compound, symmetry, functional, L*, redness (a*), CIE b*, chroma in the CIE L*a*b* colour space
Cs₃Tl₂Br₅Cl₂, I4/mmm, r2SCAN+rVV10, 38, -5, 3, 6
Ti₄Sb₃, I4̄3d, r²SCAN, 71, 6, 0.00, 6
Ruddlesden–Popper Sr₃Ir₂O₇, I4/mmm, r²SCAN, 45, -6, -6, 9
Ca2Ag3InGa4, P-4m2, r²SCAN, 80, 4, 7, 8